Calculated properties

α-Al<sub>2</sub>O<sub>3</sub> in No. 167, fluorine-for-oxygen substitution complexed with a fluorine-for-oxygen substitution, charge -1, spin 1/2, about C1 symmetry, nucleus: Al with 5 O at 1.84 to 2.06 Å, 2.61 Å from the atom with the most spin / DD-PBE0 on HSE06 geometries (remark: this charge is never the stable one) / quadrupole coupling eQVzz/h of ²⁷Al: -8.95 MHz / net spin on the atom (in its Voronoi cell): 0.208 electrons
wurtzite AlN, mercury-for-aluminum substitution, charge +1, spin 1, about Cs symmetry, nucleus: Al with 4 N at 1.87 to 1.92 Å, 1.92 Å from the atom with the most spin / DD-PBE0 on HSE06 geometries / quadrupole coupling eQVzz/h of ²⁷Al: 6.50 MHz / net spin on the atom (in its Voronoi cell): 0.001 electrons
ordered Hf<sub>0.5</sub>Zr<sub>0.5</sub>O<sub>2</sub> in No. 7, aluminum-for-hafnium substitution complexed with interstitial hydrogen, polar orthorhombic phase, Hf and Zr in alternate (001) planes, charge -1, spin 1/2, about C1 symmetry, nucleus: Al with 6 O at 1.88 to 2.04 Å, part of the defect, 3.96 Å from the atom with the most spin / hybrid DFT (HSE06) (remark: this charge is never the stable one) / quadrupole coupling eQVzz/h of ²⁷Al: 3.22 MHz / field-gradient asymmetry η: 0.38 / net spin on the atom (in its Voronoi cell): 0.000 electrons